DFT results

| compound | space group | case | theory | remark | result |
|---|---|---|---|---|---|
| Zr₃Au₃Zn₃Al₂Ga | P1̄ | - | r²SCAN+SOC | - | D(E) averaged from about 0.4 eV below to about 0.4 eV above E_F 0.465 states/eV per atom |
| Ge₄Si₅C₃ | P3m1 | (0001) in-plane biaxial strain of +1.6%, no out-of-plane cell relaxation | LDA | - | D(E) averaged from about 0.4 eV below to about 0.4 eV above E_F 0.119 states/eV per atom |
| Sr₈AuN₄ | R3̄m | - | r²SCAN | - | D(E) averaged from about 0.4 eV below to about 0.4 eV above E_F 0.239 states/eV per atom |
| HfMo₂Si₃C₆ | P3m1 | - | r²SCAN | doubtful: the average over energy may be far from the value at the Fermi level itself, and can even change the other way | D(E) averaged from about 0.4 eV below to about 0.4 eV above E_F 0.380 states/eV per atom |
| BaV₄O₆ | P4/mmm | - | r²SCAN | - | D(E) averaged from about 0.4 eV below to about 0.4 eV above E_F 0.377 states/eV per atom; modulus of rigidity (Hill average) 137.2 GPa; Hill-averaged Young's modulus 338.7 GPa; elastic stiffness coefficient c11 458.3 GPa; elastic stiffness coefficient c12 106.9 GPa; elastic stiffness coefficient c13 117.1 GPa |
| SrCaPt₆Al₄ | P6/mmm | - | PBEsol+SOC | doubtful | D(E) averaged from about 0.4 eV below to about 0.4 eV above E_F 0.282 states/eV per atom |
| Ag₃CoCu₆Al₂ | Cm | - | PBEsol | - | D(E) averaged from about 0.4 eV below to about 0.4 eV above E_F 0.514 states/eV per atom; spin polarization around the Fermi energy -37.33 %; largest local magnetic moment (spin contribution) 1.517 μB |
| In₃Y₃RhCuZn | P6̄2c | - | MS-B86bl | - | D(E) averaged from about 0.4 eV below to about 0.4 eV above E_F 0.566 states/eV per atom |
| RhCo₂Ni₈ | C2/m | - | MS-B86bl | - | D(E) averaged from about 0.4 eV below to about 0.4 eV above E_F 1.008 states/eV per atom; spin polarization around the Fermi energy -60.94 %; largest local magnetic moment (spin contribution) 1.859 μB |
| SrLa₃Mg₄ | I4₁/amd | - | r²SCAN | - | D(E) averaged from about 0.4 eV below to about 0.4 eV above E_F 1.007 states/eV per atom; energy relative to the ordered P4/mmm structure -0.650 meV/atom |
| Co₂AlSi | Fm3̄m | AFM, alternating (110) planes | HSE06 | - | D(E) averaged from about 0.4 eV below to about 0.4 eV above E_F 0.312 states/eV per atom; largest local magnetic moment (spin contribution) 0.950 μB; energy difference ΔE relative to the calculation started from ferromagnetic (FM) order 203.4 meV per Co atom |
| SnAu₂H₈ | P1̄ | under uniaxial strain of +1.6% in the [100] direction, other dimensions fixed | r²SCAN+D3(BJ) | doubtful: the average over energy may be far from the value at the Fermi level itself, and can even change the other way | D(E) averaged from about 0.4 eV below to about 0.4 eV above E_F 0.034 states/eV per atom |